DFT results

At the PBE+D3(BJ) level, trigonal Te (P3121) shows a lattice constant a of 4.312 Å, a lattice constant c of 5.971 Å, a density of 6.612 g/cm³, a mean distance to the nearest neighbour of 2.917 Å, a shortest distance from Te to its first shell of neighbours of 2.917 Å and a longest distance from Te to its first shell of neighbours of 2.917 Å. As measured, Te (P3121) has a = 4.457, c = 5.927 Å (hexagonal) and a density of 6.25 g/cm³ (metallic, 293 K).

According to rev-vdW-DF2, GeSi2C2Sn (P3m1) has a lattice constant a of 3.096 Å, a lattice constant c of 11.09 Å, a density of 4.899 g/cm³ and a mean distance to the nearest neighbour of 2.053 Å.

According to PBEsol, AlGaO$_{3}$ (R32, No. 155) (R32 configuration, 71% heteroatomic pairs) has a lattice constant a of 4.893 Å, a lattice constant c of 26.48 Å, a density of 5.252 g/cm³ and a mean distance to the nearest neighbour of 1.888 Å.

At the PBEsol level, ordered Hf$_{0.25}$Zr$_{0.75}$O$_{2}$ (P$\bar{4}$m2, No. 115) shows a lattice constant a of 3.580 Å, a lattice constant c of 10.34 Å, a density of 7.272 g/cm³, a mean distance to the nearest neighbour of 2.072 Å, a shortest distance from Zr to its first shell of neighbours of 2.073 Å and a longest distance from Zr to its first shell of neighbours of 2.074 Å.